Ag incorporated on the In sublattice (Ag$_\text{In}$) in wurtzite InN was studied in r2SCAN meta-GGA (remark: the spin is unsure), where its unpaired electron number in the q = +2 state equals 0.0, its unpaired electron number in the q = +1 state equals 3 and its Ag local moment for q = +1 (PAW sphere) equals 0.52 μB.
An ordered monolayer of the sulfonic acid C12H26O3S (R-SO3H → RSO3* + ½ H2, R = dodecyl) on clean (110) facet of NiAl (4.33 molecules per square nanometre, with 1 in the computational cell) was studied in r2SCAN+rVV10 on rev-vdW-DF2 geometries (remark: not checked against measurements), where its grafting energy per molecule from the vapour onto the ungrafted surface (favourable when negative) equals -2.78 eV and its work function of the bare surface equals 4.90 eV.
Within HSE06 hybrid DFT, the Hf–Hf complex (Hf$_\text{Al}$–Hf$_\text{Al}$) in wurtzite AlN (charge 0, spin 1, about Cs symmetry, nucleus: N with 2 Al at 1.80 to 1.85 Å and 2 Hf at 2.06 Å, 2.06 Å from the atom with the most spin) (remark: the ground state is unsure) is found to have an a$_{iso}$(¹⁴N) of 0.54 MHz, a dipolar hyperfine coupling T of ¹⁴N (A∥ = A$_{iso}$ + 2T) of 1.13 MHz, a ¹⁴N nuclear quadrupole coupling constant of 0.56 MHz, a η of 0.37, an integrated spin magnetization in the atom's Voronoi volume of 0.120 electrons and an atomic s spin population ρ$_s$ (PAW sphere) of 0.001 electrons.
Within r2SCAN ΔSCF on r2SCAN+rVV10 geometries, a surface Ta atom (bonded to 3 N, and to Cl and Hf of the adsorbate; 0.1 Å above the adsorbate-free surface's top heavy atom) beside reacted HfCl4 (split into Cl2Hf (on Ta) and 2 × Cl (on Ta)) on bare θ-TaN(0001), ending in Ta (coverage 1.12 per nm²) (remark: its lab check passed, but had no case like this; the surface is metastable, as it has a lower form; other products may be lower) is found to have a XPS chemical shift of Ta 4f7/2 from the substrate component of -0.62 eV, a Ta 4f7/2 BE shift from the substrate line (initial-state part only) of -0.19 eV and a final-state component of the Ta 4f7/2 CLS (referenced to the substrate line) of -0.43 eV.
Within LAK on r2SCAN geometries, an In atom (bonded to 4 O; 2.73 Å from the defect) at interstitial H (charge +1; as a hydroxyl; nearest metals Ga at 2.4 Å, In at 2.6 Å, In at 2.7 Å, In at 2.9 Å and In at 3.1 Å) in amorphous In-Ga oxide (In:Ga = 3:1) (remark: such values missed their lab check, which had only other elements; a learned potential made the glass) is found to have a ¹¹⁵In quadrupole coupling C_Q (eQV_zz/h) of 217 MHz.
An N atom (in C12H29N3Ta; bonded to 2 C and Ta, and to Ti of the surface) of the adsorbed product of the step Ta(NtBu)(NEt2)3 → Ta(NtBu)(NEt2)2* + NEt2* on bare TiN(100) (coverage 0.86 per nm²) was studied in RPBE ΔSCF on r2SCAN+rVV10 geometries (remark: its lab check passed, but had no case like this; the product may have lower forms; the hole is probably overscreened in this small cell), where its N 1s binding energy (referenced to the Fermi level, calibrated to one measured line) equals 399.15 eV and its XPS chemical shift of N 1s from the substrate component equals 1.93 eV.
Within r2SCAN meta-GGA, an In atom (neighbours O at 2.09, 2.10, 2.13, 2.14, 2.26 and 2.28 Å; nearest metal Ga at 2.99 Å) in amorphous In-Ga oxide (In:Ga = 1:1) (defect-free, quenched sample 5) (remark: not checked against measurements; a learned potential made the glass) is found to have an In 1s BE shift (initial state only) vs. mean In BE of the defect-free film of -0.80 eV.
Within transition-state theory with Eckart tunneling on ωB97M-V//ωB97X-D3(BJ), the gas-phase proton-transfer reaction SiF$_3$NH$_2$ + NH$_3$ → SiF$_2$(NH$_2$)$_2$ + HF (remark: this method missed its lab check on rates) is found to have a base-10 logarithm of the high-pressure-limit probability of reaction per collision at 100 °C of -17.2, a base-10 logarithm of the high-pressure-limit probability of reaction per collision at 200 °C of -14.7, a base-10 logarithm of the high-pressure-limit probability of reaction per collision at 300 °C of -13.0 and a base-10 logarithm of the high-pressure-limit probability of reaction per collision at 400 °C of -11.8.